First-principles data

When ordered KAuSe0.25S0.75 (Pm, #6) is calculated with HSE06 (remark: doubtful: it includes the strain energy of another functional's geometry), the energy of mixing ΔE_mix (reference states: KAuS and KAuSe, both in space group Pnma) is 0.132 meV atom⁻¹.